Calculated properties

compound; system; theory; remark; result
Nb-doped InGaZnO4 (R3m, 6.25% of In sites, 7.7×10²⁰ cm⁻³); layered crystal, Ga and Zn never sharing a layer, neutral dopant supercell, cell not relaxed after doping (undoped r2SCAN lattice), 3m site, no spin-orbit; TASK on r²SCAN geometries; "not checked against measurements; another form is close in energy, and other methods may prefer it; dopant states pin the Fermi level, so the carrier count is an estimate"; "shift ΔE of the lowest CBM-derived majority-spin level upon doping -0.139 eV; fraction of the majority-spin conduction-band-edge spectral weight in the lowest of its split levels 37 %; energy change from undoped to doped crystal for the second-lowest majority-spin sublevel of the conduction band minimum 0.087 eV; spectral weight of the second-lowest CBM-derived level (majority spin) 62 %"
silicon-doped 2H-MoSe2 (P63/mmc) at a doping level of 6.7×10²⁰ atoms/cm³ (2.08% Se-site substitution); layered bulk, neutral dopants in a periodic supercell, undoped r2SCAN+rVV10 lattice parameters, without SOC; r²SCAN on r²SCAN+rVV10 geometries; not checked against measurements; "ΔE of the lowest split CBM level (doped minus undoped) -0.049 eV; spectral weight of the lowest level formed by splitting of the conduction band edge E_c 35 %; change in energy on doping of the second-lowest level arising from the conduction band edge splitting 0.038 eV; fraction of conduction-band-edge spectral weight in the second lowest of the split levels 50 %"